Computed values

Task: estimate the PBE0-D3(BJ)//ωB97X-D3(BJ) result for the gas-phase dissociative ionization e⁻ + Al(EtCp)Me2 → AlMe2 + EtCp⁺ + 2 e⁻ (remark: not checked against measurements; a ground state's spin is unsure).
Answer: thermochemical threshold at 0 K 11.08 eV

Q: What does HSE06 give for Ga-site Mn ($\mathrm{Mn_{Ga}}$) in wurtzite gallium nitride in P6$_3$mc, no. 186 (charge 0, spin 2, about C3v symmetry, nucleus: Ga with 4 N at 1.94 to 1.97 Å, 3.17 Å from the atom with the most spin, mean of 3 alike) (remark: the isotropic part lacks core polarization)?
A: The gallium-69 contact hyperfine constant is 18.1 MHz and the axial hyperfine coupling constant b of ⁶⁹Ga (with A∥ = a + 2b) is 1.15 MHz.